At the PBEsol level, a RuTa2Sc(010) slab (Immm, no. 71) (t_film = 6.7 Å) shows an electronic density of states near the Fermi level (within about 0.2 eV) of 1.053 states/eV per atom. According to PBEsol, a Sc3Te2Se2(001) slab (C2/m, no. 12) (t_film = 13.6 Å) has an electronic density of states near the Fermi level (within about 0.2 eV) of 0.340 states/eV per atom. According to r2SCAN, a Ti4N3(100) slab (I4/mmm, no. 139) (t_film = 10.4 Å) has an electronic density of states near the Fermi level (within about 0.2 eV) of 0.576 states/eV per atom. According to GAM, Ta2Se3 (P2_1/m, no. 11) has an electronic density of states near the Fermi level (within about 0.2 eV) of 0.439 states/eV per atom. At the r2SCAN+rVV10 level, a NiCaPN(100) slab (P4/nmm, no. 129) (t_film = 10.9 Å) shows an electronic density of states near the Fermi level (within about 0.2 eV) of 0.352 states/eV per atom. According to PBEsol+SOC, a Ni2PtRh(100) slab (I-4m2, no. 119) (t_film = 3.6 Å) has an electronic density of states near the Fermi level (within about 0.2 eV) of 1.796 states/eV per atom, a max. atomic spin moment ms of 0.830 Bohr magnetons and a largest magnitude of the atomic orbital moment μL of 0.082 Bohr magnetons. At the r2SCAN+rVV10 level, SnNi2Zr (P6_3/mmc, no. 194) shows an electronic density of states near the Fermi level (within about 0.2 eV) of 0.652 states/eV per atom. At the SOGGA level, the (100) surface of Co4Ni5 (I4/mmm) (7.4 Å film) shows an electronic density of states near the Fermi level (within about 0.2 eV) of 1.303 states/eV per atom, a spin polarization ratio near the Fermi energy of -74.85 % and a max. atomic spin moment ms of 1.889 Bohr magnetons. At the PBEsol level, a SnAgNb4C2(11-20) slab (P-6m2, no. 187) (t_film = 6.3 Å) shows an electronic density of states near the Fermi level (within about 0.2 eV) of 0.691 states/eV per atom. According to LDA, an AgNi2Zr2(101) slab (P4/mbm, no. 127) (t_film = 8.9 Å) has an electronic density of states near the Fermi level (within about 0.2 eV) of 0.911 states/eV per atom. At the HSE06 level, PtPd3 (I4/mmm) shows an electronic density of states near the Fermi level (within about 0.2 eV) of 1.368 states/eV per atom and a mean carrier speed at the Fermi energy of 3.484 10⁵ m/s. According to HSE06, a Pd4W(001) slab (I4/m, no. 87) (t_film = 5.7 Å) has an electronic density of states near the Fermi level (within about 0.2 eV) of 0.596 states/eV per atom. At the r2SCAN-L level, Sc5GeS4 (I4/m, no. 87) shows an electronic density of states near the Fermi level (within about 0.2 eV) of 0.465 states/eV per atom. At the r2SCAN level, a FeZrSb(11-20) slab (P6_3mc, no. 186) (t_film = 4.3 Å) shows an electronic density of states near the Fermi level (within about 0.2 eV) of 0.672 states/eV per atom, a spin polarization ratio near the Fermi energy of -26.19 % and a max. atomic spin moment ms of 3.013 Bohr magnetons. According to r2SCAN, an ordered TiIn0.8Ga0.2(110) slab (P4/mmm, no. 123) (t_film = 4.1 Å) has an electronic density of states near the Fermi level (within about 0.2 eV) of 2.062 states/eV per atom. According to PBEsol, the (010) surface of TiW2NbO8 (Imm2) (3.4 Å film) (remark: doubtful) has an electronic density of states near the Fermi level (within about 0.2 eV) of 0.520 states/eV per atom. At the PBEsol level, a Ga4CuCo5(110) slab (P4/mmm, no. 123) (t_film = 8.0 Å) shows an electronic density of states near the Fermi level (within about 0.2 eV) of 0.955 states/eV per atom, a spin polarization ratio near the Fermi energy of -39.31 % and a max. atomic spin moment ms of 1.211 Bohr magnetons. At the HSE06 level, a Ni2Pt2Co3Fe3(110) slab (P4mm, no. 99) (t_film = 5.9 Å) shows an electronic density of states near the Fermi level (within about 0.2 eV) of 0.219 states/eV per atom, a spin polarization ratio near the Fermi energy of -29.13 % and a max. atomic spin moment ms of 3.350 Bohr magnetons. At the r2SCAN-L level, Al8Ru (I4/mmm, no. 139) shows an electronic density of states near the Fermi level (within about 0.2 eV) of 0.424 states/eV per atom. At the r2SCAN level, an ordered CoNiGe0.5Si1.5(110) slab (Fmm2, no. 42) (t_film = 6.6 Å) shows an electronic density of states near the Fermi level (within about 0.2 eV) of 0.482 states/eV per atom, a spin polarization ratio near the Fermi energy of -19.66 % and a max. atomic spin moment ms of 0.868 Bohr magnetons. At the r2SCAN+SOC level, a Sn2InPd2RhY3(110) slab (Amm2, no. 38) (t_film = 7.1 Å) shows an electronic density of states near the Fermi level (within about 0.2 eV) of 0.465 states/eV per atom. At the mBEEF level, the (110) surface of Pd2Au2Al (I4/mmm) (8.2 Å film) shows an electronic density of states near the Fermi level (within about 0.2 eV) of 0.264 states/eV per atom. At the r2SCAN+D3(BJ)-ATM level, the (11-20) surface of NaLiCuF6 (P312) (10.1 Å film) shows an electronic density of states near the Fermi level (within about 0.2 eV) of 0.301 states/eV per atom, a spin polarization ratio near the Fermi energy of -2.52 % and a max. atomic spin moment ms of 1.011 Bohr magnetons. According to vdW-DF-cx, 1T-tantalum(IV) sulfide (P-3m1, no. 164) has an electronic density of states near the Fermi level (within about 0.2 eV) of 0.536 states/eV per atom and a mean carrier speed at the Fermi energy of 5.019 10⁵ m/s.